{"compound": "ferroelectric orthorhombic HfO2", "system": "W hopping between interstitial positions, path: the lowest for long-range travel along one line, charge +2", "method": "r2SCAN", "remark": "a rival form or path lies close; a doubtful electronic state; it may have changed its form; not checked against measurements", "diffusion barrier at +2% equibiaxial strain in the (001) plane [eV]": 3.357}